crystal; case; method; remark; result
monoclinic hafnium oxide; hafnium-site beryllium; r2SCAN with HSE06 band edges + a polaron self-interaction correction; "the host's gap may be too narrow; the carriers probably lie mostly on the host's atoms"; "trap level Et − Ev (-/2-) 1.24 eV; trap depth Ec − Et (-/2-) 4.44 eV"
interstitial O in amorphous InGaZnO4; at a site where it rests at charge 0 as a peroxide ion, with O bonded to Ga at 2.05 Å, and O bonded to In at 2.15 Å, In at 2.21 Å, In at 2.65 Å; r2SCAN; "a learned potential made the glass; not checked against measurements, and a related check on crystals missed; one site in one model"; trap level Et − Ev (0/2-) 0.79 eV
zinc-blende Ge0.5Si0.5; silicon-site beryllium; DD-RSH-CAM; may be too deep; "trap level Et − Ev (-/2-) 0.47 eV; trap depth Ec − Et (-/2-) 0.54 eV"
single Ru impurity atom in fluorosilicate glass (FSG) (SiOF) with 7% F; mean over the most stable site of each cell; PBEsol on r2SCAN geometries; "not checked against measurements; the glass is a bond-switching model"; "trap level Et − Ev (2+/+) 1.16 eV; trap level Et − Ev (+/0) 2.68 eV; trap level Et − Ev (0/-) 3.96 eV"
Rh_W in free-standing monolayer 2H-WSe2; -; r2SCAN+rVV10; such values missed their lab check; "trap level Et − Ev (0/-) 1.18 eV; trap depth Ec − Et (0/-) 0.52 eV; (0/-1) charge transition level relative to the vacuum level -4.17 eV; trap level Et − Ev (-/2-) 2.15 eV; trap depth Ec − Et (-/2-) -0.45 eV; (-1/-2) charge transition level relative to the vacuum level -3.19 eV"
interstitial S inside the layer in free-standing monolayer GaS; -; dielectric-dependent range-separated hybrid r2SCAN; "the defect holds the carrier little better than the perfect sheet does; a charge is only barely stable; such values missed their lab check"; "trap level Et − Ev (2+/0) 0.43 eV; trap depth Ec − Et (2+/0) 3.87 eV; (+2/0) charge transition level relative to the vacuum level -6.91 eV"
amorphous In2O3 containing an O_i defect; where at net charge 0 the defect is a peroxide dumbbell, its two O ends bound to In at 2.22/2.28/2.34 Å and 2.15/2.51 Å respectively; r2SCAN; "a learned potential made the glass; not checked against measurements, and a related check on crystals missed; one site in one model"; trap level Et − Ev (0/2-) 0.85 eV
tellurium vacancy in free-standing single-layer 2H-WTe2; -; rev-vdW-DF2; such values missed their lab check; "trap level Et − Ev (2+/0) -0.60 eV; trap depth Ec − Et (2+/0) 1.70 eV; (+2/0) charge transition level relative to the vacuum level -5.50 eV; trap level Et − Ev (0/-) 1.16 eV; trap depth Ec − Et (0/-) -0.06 eV; (0/-1) charge transition level relative to the vacuum level -3.74 eV"